HISS run on Pt2Ni2Ru3Rh (I4mm) finished: computed band gap = 0.00 eV
DFT-PBEsol run on GaB₃NPAs₂ (Cm) finished: formation energy = -0.06 eV per atom
r2SCAN+rVV10 run on titanium tin platinum selenide (TiSn₂Pt₂Se₁₀) (P3m1), +2.4% uniaxial strain parallel to [1-100] finished: lattice constant a = 3.804 Å, lattice constant c = 28.69 Å, density = 6.868 g/cm³, mean distance to the nearest neighbour = 2.604 Å, shortest distance from Sn to its first shell of neighbours = 2.691 Å, longest distance from Sn to its first shell of neighbours = 2.725 Å
SCAN0 run on MgCdZnSe3 (P63mc), at 6 GPa finished: computed band gap = 3.29 eV
DFT (LDA) run on intermetallic Pt₄NiHg (P4/mmm) (remark: doubtful) finished: spin polarisation near the Fermi level = -9.38 %
DFT-HSE06 run on Au₂HgSiSe₄ (I-42m) finished: formation energy = -0.20 eV per atom
DFT-r2SCAN run on Pt2Pb5 (R-3m), on the lattice of Pt2Sn5 finished: elastic constant C33 = 163.7 GPa, elastic constant C44 = 36.75 GPa, Poisson's ratio (Hill average) = 0.405, longitudinal speed of sound in a polycrystal = 3.371 km/s, transverse speed of sound in a polycrystal = 1.350 km/s, elastic Debye temperature = 158.3 K
DFT-r2SCAN run on Mn5Ga (Cmmm) (remark: doubtful) finished: magnetic moment = 0.39 μB per atom
DFT-HSE06 run on intermetallic HfPtNi₂Al₄ (R3m), keeping the TiPtNi₂Al₄ lattice finished: computed band gap = 0.00 eV
DFT-HSE06 run on Bi₆SeTe₈ (P3m1) finished: computed band gap = 0.74 eV
DFT-HSE06 run on Cd3Zn4S3Te4 (R3m) finished: computed band gap = 0.78 eV
DFT (LDA) run on hafnium zirconium carbide (HfZr₂C₂) (P3m1) finished: density of states within about 0.2 eV of the Fermi level = 0.255 states/eV per atom